crystal & case & method & remark & Ga 2p3/2 chemical shift referenced to the substrate's own Ga 2p3/2 line [eV] \\
\hline
amorphous InGaZnO4 with 6.9 OH per nm² & surface Ga atom (bonded to 5 O; 4.4 Å below the adsorbate-free surface's top heavy atom) beside reacted GaCl3 (split into Cl2Ga (on O) and Cl (on Zn)), coverage 0.86 per nm² & PBEsol ΔSCF on r²SCAN+rVV10 geometries & its lab check passed, but had no case like this; one small patch, and a learned potential made the glass; the surface is metastable, as it has a lower form; other products may be lower & 0.19 \\